Computed values

r²SCAN gives CaCu2GaAl in P4/nmm a mean Bader basin volume V_Bader of Ca of 13.9 Å3, a mean Bader basin volume V_Bader of Cu of 21.5 Å3, a mean Bader basin volume V_Bader of Ga of 18.7 Å3 and a mean Bader basin volume V_Bader of Al of 12.7 Å3.
r2SCAN+rVV10 gives orthorhombic SrIn2As in Amm2, orthorhombic a mean Bader basin volume V_Bader of Sr of 19.9 Å3, a mean Bader basin volume V_Bader of In of 29.5 Å3 and a mean Bader basin volume V_Bader of As of 32.7 Å3.
r²SCAN gives skutterudite IrP3 in Im-3 a mean Bader basin volume V_Bader of Ir of 17.6 Å3 and a mean Bader basin volume V_Bader of P of 15.7 Å3.
r²SCAN gives monoclinic Zr2IrGe in P21/m, monoclinic a mean Bader basin volume V_Bader of Zr of 14.3 Å3, a mean Bader basin volume V_Bader of Ir of 26.1 Å3 and a mean Bader basin volume V_Bader of Ge of 22.1 Å3.
r2SCAN+rVV10 predicts that Sc2S3-type Yb2Se3 has a mean Bader basin volume V_Bader of Yb of 15.1 Å3 and a mean Bader basin volume V_Bader of Se of 35.6 Å3.
r²SCAN predicts that tetragonal Sr2TiRuO6 in P4/mmm, tetragonal has a mean Bader basin volume V_Bader of Sr of 15.6 Å3, a mean Bader basin volume V_Bader of Ti of 6.7 Å3, a mean Bader basin volume V_Bader of Ru of 10.1 Å3 and a mean Bader basin volume V_Bader of O of 12.1 Å3.
r2SCAN+rVV10 gives cubic Sr3MgP in Pm-3m, cubic a mean Bader basin volume V_Bader of Sr of 26.2 Å3, a mean Bader basin volume V_Bader of Mg of 82.3 Å3 and a mean Bader basin volume V_Bader of P of 44.5 Å3.
r²SCAN predicts that orthorhombic La6PtN4 in Cmcm, orthorhombic has a mean Bader basin volume V_Bader of La of 22.1 Å3, a mean Bader basin volume V_Bader of Pt of 33.7 Å3 and a mean Bader basin volume V_Bader of N of 16.8 Å3.
r²SCAN gives orthorhombic ScPdSi in Pnma, orthorhombic a mean Bader basin volume V_Bader of Sc of 10.9 Å3, a mean Bader basin volume V_Bader of Pd of 20.8 Å3 and a mean Bader basin volume V_Bader of Si of 17.8 Å3.
r²SCAN predicts that rhombohedral PdNb3S6 in R-3, rhombohedral has a mean Bader basin volume V_Bader of Pd of 15.8 Å3, a mean Bader basin volume V_Bader of Nb of 12.4 Å3 and a mean Bader basin volume V_Bader of S of 22.0 Å3.
r²SCAN predicts that orthorhombic La2Ir2Cu in Immm, orthorhombic has a mean Bader basin volume V_Bader of La of 21.0 Å3, a mean Bader basin volume V_Bader of Ir of 24.4 Å3 and a mean Bader basin volume V_Bader of Cu of 16.1 Å3.
r2SCAN+rVV10 predicts that triclinic C18H16AuCl2N2P in P-1, triclinic has a mean Bader basin volume V_Bader of N of 14.4 Å3, a mean Bader basin volume V_Bader of H of 6.1 Å3, a mean Bader basin volume V_Bader of Au of 31.6 Å3, a mean Bader basin volume V_Bader of C of 11.1 Å3, a mean Bader basin volume V_Bader of P of 9.6 Å3 and a mean Bader basin volume V_Bader of Cl of 32.3 Å3.
r2SCAN+rVV10 gives triclinic C18H28Br2O2 in P-1, triclinic a mean Bader basin volume V_Bader of C of 8.7 Å3, a mean Bader basin volume V_Bader of H of 7.0 Å3, a mean Bader basin volume V_Bader of O of 14.3 Å3 and a mean Bader basin volume V_Bader of Br of 32.2 Å3.
r²SCAN gives orthorhombic V6MoFe5 in Immm, orthorhombic a mean Bader basin volume V_Bader of V of 10.7 Å3, a mean Bader basin volume V_Bader of Mo of 17.9 Å3 and a mean Bader basin volume V_Bader of Fe of 14.7 Å3.
r2SCAN+rVV10 gives monoclinic C7H3CdNO4 in P21/c, monoclinic a mean Bader basin volume V_Bader of Cd of 15.2 Å3, a mean Bader basin volume V_Bader of C of 8.3 Å3, a mean Bader basin volume V_Bader of O of 15.6 Å3, a mean Bader basin volume V_Bader of N of 13.9 Å3 and a mean Bader basin volume V_Bader of H of 5.5 Å3.
r²SCAN predicts that tetragonal Sc4Co3Ga16 in P4/mmm, tetragonal has a mean Bader basin volume V_Bader of Sc of 11.4 Å3, a mean Bader basin volume V_Bader of Co of 13.9 Å3 and a mean Bader basin volume V_Bader of Ga of 17.4 Å3.